Calculated properties

Calculations on ZrGa2 (space group Fd-3m) with DFT-r2SCAN yield a net magnetic moment μ of 0.00 μB/atom.
With DFT-PBE, we obtain for zinc indium sulfide (space group Cmcm) a net magnetic moment μ of 0.00 μB/atom.
With r2SCAN+U, we obtain for Ba2FeZrO6 (space group Fm-3m) a net magnetic moment μ of 0.00 μB/atom.
With DFT-r2SCAN, we obtain for La2CuNiO6 (space group R-3) a net magnetic moment μ of 0.10 μB/atom.
With r2SCAN+rVV10, we obtain for Th3Pt3Bi4 (space group I-43d) a net magnetic moment μ of 0.00 μB/atom.
Calculations on sulfur trioxide (space group Cc) with r2SCAN+rVV10 yield a net magnetic moment μ of 0.00 μB/atom.
Calculations on Ba5PdSn2 (space group Fmmm) with DFT-r2SCAN yield a net magnetic moment μ of 0.00 μB/atom.
With DFT-r2SCAN, we obtain for Na3YbF6 (space group P-31c) a net magnetic moment μ of 0.10 μB/atom.
Calculations on Fe5O4(BO3)2 (space group P1) with r2SCAN+U yield a net magnetic moment μ of 0.24 μB/atom.
With DFT-r2SCAN, we obtain for lithium hydrosulfide (space group Ama2) a net magnetic moment μ of 0.00 μB/atom.
Calculations on cesium hexachloroantimonate (space group R-3) with DFT-r2SCAN yield a net magnetic moment μ of 0.00 μB/atom.
With r2SCAN+D4, we obtain for LuCuSe2 (space group P-421m) a net magnetic moment μ of 0.00 μB/atom.
Calculations on titanium trichloride (space group P-1) with r2SCAN+rVV10 yield a net magnetic moment μ of 0.12 μB/atom.
Calculations on sodium chromium disulfide (space group Fd-3m) with r2SCAN+rVV10 yield a net magnetic moment μ of 0.75 μB/atom.
Calculations on monoclinic Cu2SiS3 with r2SCAN+rVV10 yield a net magnetic moment μ of 0.00 μB/atom.
Calculations on PrThSbSe (space group R3m) with r2SCAN+rVV10 (remark: 4f moments left out) yield a net magnetic moment μ of 0.00 μB/atom.
Calculations on Sr2MnUO6 (space group Fm-3m) with r2SCAN+U yield a net magnetic moment μ of 0.50 μB/atom.
Calculations on Ag2MnGaO4 (space group C2/m) with DFT-r2SCAN yield a net magnetic moment μ of 0.00 μB/atom.
With DFT-r2SCAN, we obtain for Ba3AgSi5 (space group P-62m) a net magnetic moment μ of 0.00 μB/atom.
Calculations on CePtBe (space group Pnma) with DFT-r2SCAN (remark: the magnetic order is undecided) yield a net magnetic moment μ of 0.29 μB/atom.
Calculations on Li2MnF4 (space group C2/c) with r2SCAN+U+rVV10 (remark: the magnetic order is undecided) yield a net magnetic moment μ of 0.71 μB/atom.
With r2SCAN+rVV10, we obtain for CsAuClF2 (space group I4/mmm) a net magnetic moment μ of 0.00 μB/atom.
Calculations on La3Ru2N6 (space group I4/mmm) with DFT-r2SCAN yield a net magnetic moment μ of 0.00 μB/atom.
With DFT-r2SCAN, we obtain for Mn2Rh3As (space group Immm) a net magnetic moment μ of 0.00 μB/atom.
When GdMn2 (Fd-3m) is measured, the saturation moment per atom is 0.933 μB. With DFT-r2SCAN, we obtain for GdMn2 (space group Cmcm) a net magnetic moment μ of 1.53 μB/atom.
Calculations on KCuH2 (space group I4/mcm) with DFT-PBE yield a net magnetic moment μ of 0.00 μB/atom.
With DFT-r2SCAN, we obtain for RbLa2CuS4 (space group Cmcm) a net magnetic moment μ of 0.00 μB/atom.
Calculations on FeNbBr6 (space group P-1) with r2SCAN+U (remark: the magnetic order is undecided) yield a net magnetic moment μ of 0.38 μB/atom.
With DFT-r2SCAN, we obtain for potassium metagallate (space group I-42d) a net magnetic moment μ of 0.00 μB/atom.
Calculations on LaAcF6 (space group Pmma) with r2SCAN+rVV10 yield a net magnetic moment μ of 0.00 μB/atom.
Calculations on SrYbHf2O6 (space group Pmc21) with DFT-r2SCAN yield a net magnetic moment μ of 0.00 μB/atom.
With r2SCAN+U+rVV10, we obtain for Cr(OH)F2·H2O (space group P21) a net magnetic moment μ of 0.00 μB/atom.